Calculations on the reaction N-H* + B2H6 → N-B2H5* + H2 (first ligand exchange) on β-Si3N4(0001) with 6.0 surface NH2 and 6.0 surface NH species per square nanometre (periodic surface cell, 1.50 nm²) with ωB97M-V//r2SCAN+rVV10 with a CCSD(T) cluster correction (remark: not checked against measurements) yield an E_ads of the unreacted molecule (negative = bound) of -0.35 eV.